Simulation summary

amorphous In-Ga-Zn oxide (In:Ga:Zn = 1:3:6), Zn atom (bonded to 4 O; 3.66 Å from the defect) at an O vacancy (charge +2; the missing O was bonded to 1 Ga and 3 Zn; nearest metals Zn at 2.0 Å, Zn at 2.1 Å, Zn at 2.1 Å, Ga at 2.5 Å and Zn at 3.2 Å); LAK on r2SCAN geometries (remark: such values missed their lab check; a learned potential made the glass); quadrupole coupling C_Q of ⁶⁷Zn: 23.6 MHz
amorphous Ga-Zn oxide (Ga:Zn = 1:5), Zn atom (bonded to 4 O; 3.75 Å from the defect) at an O vacancy holding one H (charge -1; as H on metal; the missing O was bonded to 4 Zn; nearest metals Zn at 1.6 Å, Zn at 1.7 Å, Zn at 1.7 Å, Zn at 2.2 Å and Zn at 3.5 Å); LAK on r2SCAN geometries (remark: such values missed their lab check; a learned potential made the glass; metals trap two of the electrons, and in HSE06 such forms are almost never as stable as charge +1); quadrupole coupling C_Q of ⁶⁷Zn: 20.7 MHz
amorphous ternary oxide containing gallium and zinc in a mole ratio of 1 to 1, Zn atom (bonded to 4 O; 2.92 Å from the defect) at interstitial H (charge -1; as H on metal; nearest metals Ga at 1.5 Å, Zn at 2.1 Å, Ga at 2.7 Å, Zn at 2.9 Å and Ga at 3.1 Å); LAK on r2SCAN geometries (remark: such values missed their lab check; a learned potential made the glass; usually not the lowest form at this charge); quadrupole coupling C_Q of ⁶⁷Zn: 20.8 MHz
amorphous ternary oxide containing indium and zinc in a mole ratio of 1 to 2, Zn atom (bonded to 3 O; to 4 O without the defect; 1.84 Å from the defect) at an O vacancy with one H 2.5 Å away (charge -1; as H on metal; the missing O was bonded to 1 In and 3 Zn; the metals nearest to the vacant site are In at 1.6 Å, Zn at 1.8 Å, Zn at 1.8 Å, Zn at 2.1 Å and In at 3.4 Å); LAK on r2SCAN geometries (remark: such values missed their lab check; a learned potential made the glass; it may ionize in a larger cell; metals trap two of the electrons, and in HSE06 such forms are almost never as stable as charge +1); quadrupole coupling C_Q of ⁶⁷Zn: -13.2 MHz
amorphous phase of In-Ga-Zn-O with 5:1:6 cation stoichiometry, Zn atom (bonded to 4 O; 3.15 Å from the defect) at an O vacancy with one H 3.2 Å away (charge -1; as H on metal; the missing O was bonded to 1 In, 1 Ga and 1 Zn; the metals nearest to the vacant site are In at 1.7 Å, In at 2.0 Å, In at 2.3 Å, Zn at 2.3 Å and Zn at 3.7 Å); LAK on r2SCAN geometries (remark: such values missed their lab check; a learned potential made the glass; the structure isn't a minimum in HSE06; metals trap two of the electrons, and in HSE06 such forms are almost never as stable as charge +1); quadrupole coupling C_Q of ⁶⁷Zn: 42.6 MHz
amorphous In-Ga-Zn oxide (In:Ga:Zn = 2:1:2), Zn atom (bonded to 4 O at 1.91 to 2.00 Å) (the higher in coupling of 2 such), defect-free, quenched sample 5; r2SCAN (remark: such values missed their lab check; a learned potential made the glass); quadrupole coupling C_Q of ⁶⁷Zn: -18.3 MHz; field-gradient asymmetry η: 0.89
amorphous ternary oxide containing indium and zinc in a mole ratio of 1 to 5, Zn atom (neighbours O at 1.95, 1.96 and 2.03 Å; H at 1.68 Å; nearest metal Zn at 2.98 Å; 1.68 Å from the defect) at an O vacancy holding one H (charge +1; as H on metal; the missing O was bonded to 2 In and 2 Zn; nearest metals Zn at 1.9 Å, In at 2.2 Å, In at 2.4 Å, Zn at 2.7 Å and Zn at 3.6 Å); r2SCAN (remark: such values missed their lab check; a learned potential made the glass); quadrupole coupling C_Q of ⁶⁷Zn: 13.1 MHz; field-gradient asymmetry η: 0.63
amorphous ternary oxide containing gallium and zinc in a mole ratio of 1 to 2, Zn atom (bonded to 4 O; 1.97 Å from the defect) at an O vacancy (charge +2; the missing O was bonded to 1 Ga and 2 Zn; nearest metals Zn at 2.0 Å, Ga at 2.0 Å, Zn at 2.2 Å, Ga at 3.2 Å and Zn at 3.2 Å); HSE06 on r2SCAN geometries (remark: such values missed their lab check; a learned potential made the glass; includes a lasting rearrangement of the glass); quadrupole coupling C_Q of ⁶⁷Zn: -20.9 MHz
amorphous ternary oxide containing gallium and zinc in a mole ratio of 2 to 1, Zn atom (bonded to 4 O; 3.93 Å from the defect) at an O vacancy (charge 0; the missing O was bonded to 2 Ga and 1 Zn; nearest metals Ga at 1.4 Å, Ga at 1.7 Å, Zn at 2.3 Å, Ga at 3.1 Å and Ga at 3.1 Å); HSE06 on r2SCAN geometries (remark: such values missed their lab check; a learned potential made the glass); quadrupole coupling C_Q of ⁶⁷Zn: 21.2 MHz
amorphous InGaZnO4, Zn atom (bonded to 4 O and 1 H; to 5 O without the defect; 1.77 Å from the defect) at an O vacancy holding one H (charge -1; as H on metal; the missing O was bonded to 2 In and 1 Zn; nearest metals In at 1.8 Å, In at 1.9 Å, Zn at 2.2 Å, Ga at 2.8 Å and Ga at 3.0 Å); LAK on r2SCAN geometries (remark: such values missed their lab check; a learned potential made the glass; the structure isn't a minimum in HSE06; it may ionize in a larger cell; metals trap two of the electrons, and in HSE06 such forms are almost never as stable as charge +1); quadrupole coupling C_Q of ⁶⁷Zn: 23.5 MHz
amorphous ternary oxide containing indium and zinc in a mole ratio of 1 to 3, Zn atom (bonded to 4 O at 1.95 to 2.00 Å) (the lower in coupling of 2 such), non-defective cell, melt-quench realization 7; HSE06 on r2SCAN geometries (remark: such values missed their lab check; a learned potential made the glass); quadrupole coupling C_Q of ⁶⁷Zn: -7.0 MHz
amorphous In-Ga-Zn oxide (In:Ga:Zn = 1:1:4), Zn atom (bonded to 5 O; 3.60 Å from the defect) at interstitial H (charge -1; as H on metal; nearest metals Zn at 1.6 Å, Ga at 2.2 Å, Ga at 2.6 Å, Ga at 3.0 Å and Zn at 3.1 Å); r2SCAN (remark: such values missed their lab check; a learned potential made the glass; usually not the lowest form at this charge; includes a lasting rearrangement of the glass); quadrupole coupling C_Q of ⁶⁷Zn: 17.7 MHz; field-gradient asymmetry η: 0.56
amorphous ternary oxide containing indium and zinc in a mole ratio of 2 to 1, Zn atom (bonded to 4 O; 2.75 Å from the defect) at interstitial H (charge +1; as a hydroxyl; nearest metals In at 2.6 Å, In at 2.6 Å, In at 2.7 Å, Zn at 2.8 Å and Zn at 2.9 Å); r2SCAN (remark: such values missed their lab check; a learned potential made the glass); quadrupole coupling C_Q of ⁶⁷Zn: 19.8 MHz; field-gradient asymmetry η: 0.49
amorphous phase of In-Ga-Zn-O with 2:1:3 cation stoichiometry, Zn atom (bonded to 4 O; 3.17 Å from the defect) at an O vacancy holding one H (charge -1; as H on metal; the missing O was bonded to 1 In and 3 Zn; nearest metals Zn at 2.0 Å, Zn at 2.2 Å, In at 2.2 Å, Zn at 2.4 Å and Zn at 3.2 Å); LAK on r2SCAN geometries (remark: such values missed their lab check; a learned potential made the glass; it may ionize in a larger cell; metals trap two of the electrons, and in HSE06 such forms are almost never as stable as charge +1); quadrupole coupling C_Q of ⁶⁷Zn: 17.0 MHz
amorphous ternary oxide containing indium and zinc in a mole ratio of 1 to 1, Zn atom (bonded to 4 O; 3.07 Å from the defect) at an O vacancy holding one H (charge +1; as H on metal; the missing O was bonded to 1 In and 3 Zn; nearest metals Zn at 2.0 Å, In at 2.2 Å, Zn at 2.3 Å, In at 3.0 Å and Zn at 3.1 Å); r2SCAN (remark: such values missed their lab check; a learned potential made the glass; includes a lasting rearrangement of the glass); quadrupole coupling C_Q of ⁶⁷Zn: -20.5 MHz; field-gradient asymmetry η: 0.83
amorphous In-Ga-Zn oxide (In:Ga:Zn = 1:1:2), Zn atom (bonded to 3 O and 1 H; to 4 O without the defect; 1.89 Å from the defect) at an O vacancy with one H 3.4 Å away (charge -1; as H on metal; the missing O was bonded to 1 Ga and 3 Zn; the metals nearest to the vacant site are Zn at 1.5 Å, Ga at 1.6 Å, Zn at 2.8 Å, Zn at 3.3 Å and Zn at 3.4 Å); HSE06 on r2SCAN geometries (remark: such values missed their lab check; a learned potential made the glass; metals trap two of the electrons, and in HSE06 such forms are almost never as stable as charge +1); quadrupole coupling C_Q of ⁶⁷Zn: 29.7 MHz